| Compound | Space group | Method | Remark | Average electron speed at the Fermi level [10⁵ m/s] |
|---|---|---|---|---|
| AgPdAl2 | Fm-3m | AM05 | doubtful | 12.65 |